1. Ir₂MnHf (space group No. 225), ruthenium substituting for iridium, substitution level 1/16: vdW-DF2 density of electronic states g(E) within roughly 0.4 eV on either side of the Fermi level 0.424 states/eV per atom, spin polarization near E_F 8.51 %, net spin magnetisation per cell 38.82 Bohr magnetons, largest single-site spin moment (m_max) 3.736 Bohr magnetons
2. AlSc₃Ge₂Se₂ (space group No. 139): DFT (PBEsol) B_0 83 GPa
3. GaIr₂Ta (space group No. 139): PET-MAD-S 1.6 (machine-learned potential) formation energy from the elements -0.66 eV/atom
4. Ga₄Rh₂Mn (space group No. 123), neutral gallium vacancy, 28-atom cell, chemical potentials of the pure elements: MACE-MPA-0 (machine-learned potential) E_form 1.89 eV
5. Cd4HgSeTe4 (space group I-4): DFT (PBEsol) G_H 14.21 GPa, Hill Young's modulus E_H 38.43 GPa, elastic constant C11 59.12 GPa, elastic constant C12 33.65 GPa, elastic constant C13 37.83 GPa, elastic constant C33 54.74 GPa
6. Pd₃Pt₄(010) surface (space group No. 71), film thickness 9.8 Å: r²SCAN+SOC vacuum work function 5.43 eV
7. ZnPb₂O₂Cl₂ (space group No. 12): r²SCAN+rVV10 average layer spacing d_avg 6.355 Å
8. Co₇Rh₃(110) surface (space group No. 38), film thickness 7.8 Å: HSE06 hybrid DFT vacuum work function 4.31 eV
9. Y3Te2Se (space group I4/mmm), (110) surface, 5.9 Å film: r²SCAN+SOC theoretical electronic band gap 0.00 eV
10. Zn8SSe7 (space group Cm), neutral S-on-Se antisite (site 5 of 5), 32-atom cell, from the pure elements: r²SCAN+SOC (remark: doubtful: it includes the strain energy of another functional's geometry) E_form -0.26 eV
11. AlGa₂N₃ (space group No. 9), neutral nitrogen vacancy (site 1 of 3), 36-atom cell, chemical potentials of the pure elements: HSE06 hybrid DFT (remark: doubtful: it includes the strain energy of another functional's geometry) E_form 5.34 eV
12. MnCo5Al4 (space group P4/mmm), neutral Al vacancy (site 1 of 2), 40-atom cell: r²SCAN+rVV10 density of electronic states g(E) within roughly 0.4 eV on either side of the Fermi level 0.433 states/eV per atom, spin polarization near E_F 3.07 %, net spin magnetisation per cell 21.57 Bohr magnetons, largest single-site spin moment (m_max) 3.411 Bohr magnetons
13. Hf₃Sc₂YN₆(010) surface (space group No. 12), film thickness 14.4 Å: r2SCAN meta-GGA mean nearest-neighbour distance 2.189 Å, z_max − z_min of the slab's atomic positions 12.79 Å, smallest interatomic separation 2.100 Å
14. Zn₂Ru₂YC (space group No. 123), neutral hydrogen interstitial defect, 24-atom supercell: r2SCAN meta-GGA density of electronic states g(E) within roughly 0.4 eV on either side of the Fermi level 0.408 states/eV per atom
15. Ca3IrAl3Si2 (space group P-62m), (10-10) surface, 17.8 Å film: DFT (PBEsol) E_surf 1.14 J/m^2
16. CdMgSeTe (space group No. 9): HSE06 hybrid DFT cell volume per atom 30.9 Å³/atom
17. Al₂Fe₃Ti (space group No. 123): PET-OMat-S (machine-learned potential) formation energy from the elements -0.37 eV/atom
18. Ni₂TaHf₃(110) surface (space group No. 42), film thickness 6.6 Å: HSE06 hybrid DFT theoretical electronic band gap 0.00 eV
19. IrNb (space group No. 123): BEEF-vdW density of electronic states g(E) within roughly 0.4 eV on either side of the Fermi level 0.847 states/eV per atom
20. RaPo (space group Fm-3m), (001) surface, 14.6 Å film: HSE06 hybrid DFT theoretical direct gap E_g,dir 2.261 eV
21. CuPbAsO4 (space group P-1), neutral O vacancy (site 1 of 4), 28-atom cell: HSE06 hybrid DFT theoretical maximum gap around the Fermi energy 3.108 eV, theoretical electronic gap between occupied and empty levels 3.108 eV
22. TaNO(110) surface (space group No. 109), film thickness 9.7 Å: r²SCAN+rVV10 E_vac − E_CBM 4.13 eV
23. Ag8Ga (space group I4/mmm), (110) surface, 12.1 Å film: DFT (PBEsol) vacuum work function 4.32 eV
24. YSc3Pd8Cu4 (space group Immm): r2SCAN meta-GGA ρ 8.811 g cm⁻³, mean nearest-neighbour distance 2.731 Å, unit-cell edge length a 5.802 Å, b 7.433 Å, unit-cell parameter c 11.62 Å, mean Sc–neighbor distance (12 nearest neighbors) 2.800 Å